DFT results

We ran DFT (PBEsol) on Cr substituting for Si (CrSi) in thortveitite (Sc2Si2O7) (substituted fraction x = 1/8) and found that its substitution energy is 3.55 eV. We ran HSE06+D3(BJ) on Sb substituting for Te (SbTe) (site 1 of 4) in HfZr2Se2Te4 (P1) (substituted fraction x = 1/16) (remark: doubtful: it includes the strain energy of another functional's geometry) and found that its substitution energy is 1.55 eV. We ran DFT-LDA on Mg substituting for Ti (MgTi) in anatase TiO2 (substituted fraction x = 1/10) (remark: doubtful: it includes the strain energy of another functional's geometry) and found that its substitution energy is 6.28 eV. When Co substituting for Ti (CoTi) in HfGa2-type TiAl2 (substituted fraction x = 1/8) is calculated with DFT-LDA (remark: doubtful: it includes the strain energy of another functional's geometry), the substitution energy is 1.24 eV.